Computed values

Calculations on BaAlH5 (Pna2_1) with r²SCAN yield a highest polar longitudinal frequency of 1750 cm-1.
Calculations on LaCrRuO6 (P-1) with r2SCAN+U and HSE06 yield a highest polar longitudinal frequency of 744 cm-1.
Calculations on Y2Si4CN6 (P2_1/c) with r²SCAN yield a highest polar longitudinal frequency of 1035 cm-1.
Calculations on NaSmS2 (R-3m) with r²SCAN yield a highest polar longitudinal frequency of 308 cm-1.
With r2SCAN and r2SCAN+rVV10, we obtain for Sr5As3H (P6_3/mcm) a highest polar longitudinal frequency of 663 cm-1.
Calculations on hexagonal antiperovskite Ba3BiN with r2SCAN and r2SCAN+rVV10 yield a highest polar longitudinal frequency of 386 cm-1.
With r2SCAN and r2SCAN+rVV10, we obtain for hexagonal barium iodide a highest polar longitudinal frequency of 130 cm-1.
With r²SCAN, we obtain for MgSb2O6 (P42/mnm) a highest polar longitudinal frequency of 797 cm-1.
With r²SCAN, we obtain for CsIOF4 (Pnma) a highest polar longitudinal frequency of 900 cm-1.
Calculations on SrFeSn(PO4)3 (R-3) with r2SCAN+U and HSE06 yield a highest polar longitudinal frequency of 1244 cm-1.
Calculations on NaBaBi (P-62m) with r2SCAN and r2SCAN+rVV10 yield a highest polar longitudinal frequency of 159 cm-1.
Calculations on NiSnOS (P-1) with r2SCAN and HSE06 yield a highest polar longitudinal frequency of 596 cm-1.
Calculations on CsFeMo2O8 (P-3) with r2SCAN+U and HSE06 yield a highest polar longitudinal frequency of 964 cm-1.
With r2SCAN+U and HSE06, we obtain for RbVF4·2H2O (C2/c) a highest polar longitudinal frequency of 3350 cm-1.
With r2SCAN+U and HSE06, we obtain for Sr7Mn4O15 (P21/c) a highest polar longitudinal frequency of 822 cm-1.
With r2SCAN+rVV10 and PBEsol+U, we obtain for manganese telluride (F-43m) a highest polar longitudinal frequency of 217 cm-1.
Calculations on 6H-Ba3ZnSb2O9 with r²SCAN yield a highest polar longitudinal frequency of 727 cm-1.
With r²SCAN, we obtain for Ag2BeSnS4 (I-4) a highest polar longitudinal frequency of 532 cm-1.
Calculations on Sc2AlF9 (P-3m1) with r²SCAN yield a highest polar longitudinal frequency of 729 cm-1.
With r2SCAN and r2SCAN+rVV10, we obtain for Al2Te5 (C2/m) a highest polar longitudinal frequency of 366 cm-1.
Calculations on Bi3B5O12 (Pnma) with r2SCAN and r2SCAN+rVV10 yield a highest polar longitudinal frequency of 1445 cm-1.
Calculations on α-copper pyrophosphate (C2/c) with r2SCAN and HSE06 yield a highest polar longitudinal frequency of 1276 cm-1.
Calculations on FeCrV2O8 (C2/m) with r2SCAN+U and HSE06 yield a highest polar longitudinal frequency of 1049 cm-1.
Calculations on PtP2O6 (Pmna) with r²SCAN yield a highest polar longitudinal frequency of 1285 cm-1.
With r2SCAN and HSE06, we obtain for Ba5Ru2O9Br2 (P6_3/mmc) a highest polar longitudinal frequency of 758 cm-1.
Calculations on MgNiPt2O6 (Cmmm) with r2SCAN+U yield a highest polar longitudinal frequency of 757 cm-1.
Calculations on MgZnNiTi3O9 (P3) with r2SCAN+U and HSE06 yield a highest polar longitudinal frequency of 801 cm-1.
Calculations on BaCa3S4 (P6_3/mmc) with r2SCAN and r2SCAN+rVV10 yield a highest polar longitudinal frequency of 337 cm-1.
Calculations on Al2GeO4 (Ama2) with r²SCAN yield a highest polar longitudinal frequency of 1088 cm-1.
With r2SCAN and HSE06, we obtain for YAlIrO6 (P-31c) a highest polar longitudinal frequency of 758 cm-1.
Calculations on Cd3ZnSe4 (P-43m) with r2SCAN and r2SCAN+rVV10 yield a highest polar longitudinal frequency of 221 cm-1.
With r²SCAN, we obtain for CaCu2SiS4 (I-42m) a highest polar longitudinal frequency of 550 cm-1.